Computed values

orthorhombic Ta₂O₅ (Pmmn, No. 59) was studied in AM05 (remark: doubtful: it includes the strain energy of another functional's geometry), where its energy relative to the Pmm2 phase equals -41.17 meV atom⁻¹.